Calculated properties

reaction Mo(N(CH3)2)* → Mo(CH3NCH2)* + H* on Mo(111) / optB88-vdW//rev-vdW-DF2 (remark: the same calculation in rev-vdW-DF2 missed its lab check; the barrier may be too low, as DFT didn't follow the whole path) / forward barrier Ea,fwd, referenced to the adsorbed reactant: 0.63 eV